First-principles data

* Ta2NiPtSi2 (space group P-4m2): PET-OMat-S (machine-learned potential) (remark: doubtful: the cell and its end members may not have kept one structure) energy relative to the composition-weighted average of TaPtSi and TaNiSi in their F-43m forms -7.532 meV atom⁻¹